We ran HSE06+BSE on Cu2Al2GeO6 in C2/m, no. 12 and found that its refractive index at 589 nm with excitons is 2.085. When NaLi2Ba3SbBi2 in Amm2, no. 38 is calculated with r²SCANh, the calculated band gap is 1.39 eV. We ran r2SCAN meta-GGA on Sn4Se5Te3 in P3m1, no. 156 and found that its density of states within about 0.4 eV of the Fermi level is 0.447 states/eV per atom. When SrTiIrAl in F-43m, no. 216 is calculated with B1WC (remark: without LO-TO splitting), the highest zone-center phonon is 286 cm-1. When HfBi2 in Pnma, no. 62 is calculated with r2SCAN meta-GGA, the formation energy is -0.12 eV/atom. We ran r2SCAN meta-GGA on In3B2As5 in Imm2, no. 44 (ε_biax = +3% in the (100) plane, all other strains zero) and found that its mean distance to the nearest neighbour is 2.317 Å, its shortest distance from As to its first shell of neighbours is 2.136 Å and its longest distance from As to its first shell of neighbours is 2.274 Å. When Nb5CoRu5Pt in Imm2, no. 44 is calculated with HSE06 hybrid DFT, the volume is 15.1 Å³/atom. When PbHg5Se6 in C2/m, no. 12 is calculated with MACE-MPA-0 (machine-learned potential) (remark: without LO-TO splitting), the highest zone-center phonon is 182 cm-1. When Lu2SSe2 in Immm, no. 71 (under uniaxial strain of +2% in the [001] direction) is calculated with AM05, the hole mass (harmonic mean over directions) is 0.333 m_e. When SnGe5Te6 in P2/m is calculated with DFT (PBEsol), the calculated band gap is 0.00 eV. We ran DFT (PBEsol) on Sc8Te3Se9 in C2, no. 5 (+4.5% biaxial strain parallel to (010)) and found that its energy relative to the unstrained cell is 27.23 meV/atom and its mean in-plane stress, positive in tension is 3.833 GPa. When Pd6HfGe4 in P-6m2 is calculated with vdW-DF2, the density of states within about 0.4 eV of the Fermi level is 0.466 states/eV per atom. When Pd2Al in P6_3/mmc, no. 194 is calculated with EAM (force field), the bulk modulus is 113 GPa. When Hf2Au4Cd3 in P-3m1 is calculated with LAK, the density of states within about 0.2 eV of the Fermi level is 0.395 states/eV per atom. When A15 V3Si in Pm-3n, no. 223 (under uniaxial strain of -0.75% in the [111] direction) is calculated with optB86b-vdW, the density of states within about 0.2 eV of the Fermi level is 1.550 states/eV per atom. We ran DFT (PBEsol) on Fe4ZnGa3 in R-3m, no. 166 and found that its volume is 11.7 Å³/atom.